Computed values

Q: What does HSE06 give for the (11-20) surface of Ti2Nb2C3N (R-3m) (4.6 Å film)?
A: The theoretical band gap is 0.00 eV.

Q: What does BLYP give for the (10-11) surface of MoPd2 (R-3m) (11.9 Å film) (remark: doubtful: it includes the strain energy of another functional's geometry)?
A: The surface energy is 1.22 J/m2.

Q: What does GFN1-xTB (tight binding) give for W2ReMo2S6Se4 (Cm)?
A: The density of states within about 0.4 eV of the Fermi level is 0.288 states/eV per atom.

Q: What does HSE06 give for the ZrNi2Si2 (1 0 0) surface (I4/mmm, #139) (slab thickness = 5.6 Å)?
A: The theoretical band gap is 0.00 eV.

Task: estimate the GAM result for a slab model of the (100) surface of Ca2Cu2Ga (≈8-Å-thick layer).
Answer: density of states within about 0.2 eV of the Fermi level 0.469 states/eV per atom

Task: estimate the PET-OMat-S (machine-learned potential) result for a Ta atom occupying a Nb lattice site in A15 Nb3Ge (1 of 24 replaced).
Answer: substitution energy 0.19 eV

Q: What does mBEEF give for the (11-20) surface of SrRuOsO6 (P312) (7.9 Å film) (remark: doubtful)?
A: The electron affinity is 5.25 eV.

Task: estimate the PBEsol+DMFT result for a Ga atom occupying an Al lattice site (next to 8 Al and 6 Cr) in CrAl2 (Cmcm, #63) (1 of 32 replaced).
Answer: largest lasting moment of a d shell in the paramagnet 1.855 μB and largest instantaneous moment of a d shell 2.625 μB

Task: estimate the HSE06 result for La substituting for Y (next to 3 As and 3 Bi) in Y6As2SbBi3 (P-1) (1 in 18).
Answer: substitution energy -0.12 eV

Task: estimate the GAM result for Ba4CuAu3As4 (Imm2, #44) (remark: doubtful: it includes the strain energy of another functional's geometry).
Answer: energy of mixing from BaCuAs and BaAuAs in the P63/mmc structure 3.729 meV/atom

Q: What does PBEsol give for neutral Sn on the Mg site in Mg3RuRh2Sn3 (P-62m, #189) (supercell of 27 atoms)?
A: The density of states within about 0.4 eV of the Fermi level is 0.446 states/eV per atom.

Q: What does PBEsol give for the SmAgPb (10-10) surface (P63mc, #186) (slab thickness = 8.5 Å)?
A: The spin polarisation near the Fermi level is 80.13 % and the largest spin moment on one atom is 5.735 μB.

Q: What does HSE03 give for the L12 FePd3 (3 1 1) surface (Pm-3m, #221) (slab thickness = 3.5 Å) (remark: doubtful: the cells may be in different spin or electronic states, so their differences needn't come from the stated change)?
A: The density of states within about 0.2 eV of the Fermi level is 0.421 states/eV per atom, the spin polarisation near the Fermi level is -31.12 % and the largest spin moment on one atom is 3.725 μB.

Q: What does r2SCANh+SOC give for Sb substituting for As (site 5 of 7) in In7GaPAs7 (P1) (1 in 14)?
A: The theoretical widest gap near the Fermi level is 0.636 eV and the theoretical gap between filled and empty levels is 0.636 eV.

Task: estimate the LDA result for a neutral As vacancy (site 4 of 8) in GaAl3As4 (P3m1) (64-atom cell) (remark: doubtful).
Answer: net spin moment of the cell 0.311 μB and largest spin moment on one atom 0.024 μB

Q: What does HSE06 give for the NiCu3 (0 0 1) surface (Pmmn, #59) (slab thickness = 17.2 Å)?
A: The work function is 4.55 eV.